trigonal AlTi (space group P-3m1) by PET-OMAD-S (machine-learned potential) (remark: without LO-TO splitting) -> highest-frequency Γ mode without LO–TO splitting 338 1/cm